PBEsol+U, of the electrons alone, at long wavelengths gives NaFeO2 (space group Pna21) a refractive index anisotropy (Δn) of 0.080 and a refractive index of 2.073.

r2SCANh, of the electrons alone, at long wavelengths predicts that wurtsalt ZnZrN$_{2}$ (space group P3m1, #156) has a refractive index anisotropy (Δn) of 0.274 and a refractive index of 2.716.

r2SCAN, of the electrons alone, at long wavelengths gives SmAcBe2O5 (space group C2) a refractive index anisotropy (Δn) of 0.058 and a refractive index of 2.011.

HSEsol, of the electrons alone, at long wavelengths gives CaLa$_{2}$Se$_{4}$ (space group I-42d, #122) a refractive index anisotropy (Δn) of 0.015 and a refractive index of 2.758.

r2SCANh, of the electrons alone, at long wavelengths gives MgGa$_{2}$SiAs$_{4}$ (space group I-42m, #121) a refractive index anisotropy (Δn) of 0.037 and a refractive index of 3.106.

r2SCAN, of the electrons alone, at long wavelengths predicts that BiGaO$_{3}$ (space group R3c, #161) has a refractive index anisotropy (Δn) of 0.066 and a refractive index of 2.348.

r2SCAN, of the electrons alone, at long wavelengths predicts that Hg$_{3}$BeS$_{4}$ (space group I-42m, #121) has a refractive index anisotropy (Δn) of 0.052 and a refractive index of 2.815.

HSE06, on the structure from r2SCAN+U, of the electrons alone, at long wavelengths predicts that FeAl(BO3)2 (space group R-3) has a refractive index anisotropy (Δn) of 0.089 and a refractive index of 1.908.

r2SCAN, of the electrons alone, at long wavelengths predicts that MgTiAs2O6 (space group P3m1) has a refractive index anisotropy (Δn) of 0.255 and a refractive index of 2.086.

HSE06, of the electrons alone, at long wavelengths gives Ti3Po2O10 (space group P-4m2) a refractive index anisotropy (Δn) of 0.353 and a refractive index of 2.689.

r2SCAN, of the electrons alone, at long wavelengths gives Rb$_{6}$BaSnNb$_{6}$O$_{21}$ (space group R3, #146) a refractive index anisotropy (Δn) of 0.071 and a refractive index of 2.208.

r2SCAN, of the electrons alone, at long wavelengths predicts that Sm5TaMoO12 (space group C2) has a refractive index anisotropy (Δn) of 0.191 and a refractive index of 2.113.